Computed values

When an S atom (bonded to C, and to 2 Ru of the surface) of intact adsorbed COS on 0.25 ML O(hcp)/Ru(0001)-(2×2) (adsorption density 0.99 nm⁻²) is calculated with PBEsol ΔSCF on r²SCAN+rVV10 geometries (remark: not checked against measurements; partly dissociated, with a bond stretched by over 18%; at best metastable, as a reacted form is lower), the S 2p3/2 binding energy shift relative to S bonded to C in gas-phase COS (work function of the adsorbate-free surface added) is -3.21 eV.
When an S atom (bonded to 2 H, and to Al of the surface; donating an H bond to O) of intact adsorbed H2S on clean amorphous Al₂O₃ (adsorption density 0.90 nm⁻²) is calculated with HSE06 ΔSCF on r²SCAN+rVV10 geometries (remark: not checked against measurements; one small patch, and a learned potential made the glass; at best metastable, as a reacted form is lower), the EB(S 2p3/2) − EB(S 2p3/2 of S bonded to 2 H in gas-phase H₂S) is 0.46 eV.
When an S atom (bonded to H and C, and to 2 Co of the surface) of intact adsorbed MeSH on clean Co(0001) (adsorption density 1.19 nm⁻²) is calculated with PBEsol ΔSCF on r²SCAN+rVV10 geometries (remark: not checked against measurements; at best metastable, as a reacted form is lower), the core-level S 2p3/2 binding-energy shift (relative to S bonded to H and C in gaseous MeSH, after adding the adsorbate-free surface's work function) is -0.49 eV.
We ran PBEsol ΔSCF on r²SCAN+rVV10 geometries on an S atom (in C2H5S; bonded to C, and to 2 Zn of the surface) of reacted EtSH (split into C2H5S (on Zn) and H (on O)) on clean amorphous InGaZnO₄ (adsorption density 0.86 nm⁻²) (remark: not checked against measurements; one small patch, and a learned potential made the glass; other products may be lower) and found that its ΔEB(S 2p3/2) relative to S bound to H and C in C₂H₅SH(g) is -0.98 eV.
We ran RPBE ΔSCF on r²SCAN+rVV10 geometries on an S atom (bonded to H and C, and to Ti of the surface) of intact adsorbed MeSH on clean C54-TiSi₂(001) slab (adsorption density 0.64 nm⁻²) (remark: not checked against measurements; the thin slab distorts; the surface is metastable, as it has a lower form) and found that its core-level S 2p3/2 binding-energy shift (relative to S bonded to H and C in gaseous MeSH, after adding the adsorbate-free surface's work function) is -1.81 eV.
When an S atom (bonded to 2 Si of the surface) of adsorbed atomic S on Si(100)-(2×1), with one Cl on each dimer atom (coverage 0.85 per nm²) is calculated with r²SCAN ΔSCF on r²SCAN+rVV10 geometries (remark: not checked against measurements; a bond of the surface opens), the EB(S 2p3/2) − EB(S 2p3/2 of S bonded to 2 H in gas-phase H₂S) is -2.75 eV, the S 2p3/2 binding-energy shift excluding final-state relaxation, relative to S coordinated to 2 H in gaseous H₂S is 0.71 eV and the S 2p3/2 BE shift due to final-state effects, referenced to S with 2 bonded H neighbors in H₂S vapor is -3.46 eV.
When an S atom (bonded to 2 O, and to Ni of the surface) of intact adsorbed SO2 on clean (110) surface of NiAl (adsorption density 1.08 nm⁻²) is calculated with RPBE ΔSCF on r²SCAN+rVV10 geometries (remark: not checked against measurements), the sulfur 2p3/2 core-electron binding energy shift (ΔCEBE) from S bonded to 2 O in gaseous SO₂, after addition of the work function of the surface without adsorbate is -5.36 eV.
When an S atom (bonded to 3 Cu of the surface) of reacted COS (split into CO (on Cu) and S (on Cu)) on clean Cu(111) (adsorption density 1.14 nm⁻²) is calculated with r²SCAN ΔSCF on r²SCAN+rVV10 geometries (remark: not checked against measurements; other products may be lower), the S 2p3/2 binding energy shift relative to S bonded to C in gas-phase COS (work function of the adsorbate-free surface added) is -5.25 eV, the initial-state component of the S 2p3/2 binding energy shift with respect to S bound to C in gaseous COS, vacuum-referenced by adding the adsorbate-free surface's work function is -0.80 eV and the final-state relaxation contribution to the S 2p3/2 chemical shift from sulfur bonded to carbon in the free COS molecule, vacuum-referenced by adding the adsorbate-free surface's work function is -4.45 eV.
We ran PBEsol ΔSCF on r²SCAN+rVV10 geometries on an S atom (in Br2HHfS; bonded to H and Hf; accepting an H bond from O) of the adsorbed product of the step O-HfBr3* + H2S → O-HfBr2(SH)* + HBr (earlier: HfBr4 binds at O-H and loses Br as HBr) on α-cristobalite SiO₂(101) with 4.9 Q³ silanols/nm² (adsorption density 0.61 nm⁻²) (remark: not checked against measurements; the product may have lower forms) and found that its EB(S 2p3/2) − EB(S 2p3/2 of S bonded to 2 H in gas-phase H₂S) is -2.26 eV.
When an S atom (bonded to O and Cl, and to Al of the surface) of intact adsorbed SOCl2 on clean (110) surface of RuAl (adsorption density 1.00 nm⁻²) is calculated with r²SCAN ΔSCF on r²SCAN+rVV10 geometries (remark: not checked against measurements; partly dissociated, with a bond stretched by over 18%; at best metastable, as a reacted form is lower), the ΔEB(S 2p3/2) with Φ of the adsorbate-free surface added, referenced to the S site bonded to O and 2 Cl in gaseous SOCl₂ is -6.74 eV, the initial-state part of the S 2p3/2 shift (relative to S bonded to O and 2 Cl in gaseous SOCl2, after adding the adsorbate-free surface's work function) is -2.55 eV and the final-state (screening) part of the S 2p3/2 shift (relative to S bonded to O and 2 Cl in gaseous SOCl2, after adding the adsorbate-free surface's work function) is -4.19 eV.
When an S atom (in SH; bonded to H, and to 2 Zr of the surface; accepting an H bond from O) of reacted H2S (split into SH (on Zr) and H (on O)) on hydroxylated monoclinic ZrO2(-111), with 4.5 bridging OH per nm² (coverage 0.75 per nm²) is calculated with HSE06 ΔSCF on r²SCAN+rVV10 geometries (remark: not checked against measurements; other products may be lower), the EB(S 2p3/2) − EB(S 2p3/2 of S bonded to 2 H in gas-phase H₂S) is -3.69 eV.
We ran RPBE ΔSCF on r²SCAN+rVV10 geometries on an S atom (bonded to H and C, and to Al of the surface) of intact adsorbed EtSH on bare Al(111) (coverage 0.91 per nm²) (remark: not checked against measurements) and found that its core-level S 2p3/2 binding-energy shift (relative to S bonded to H and C in gaseous EtSH, after adding the adsorbate-free surface's work function) is -1.35 eV.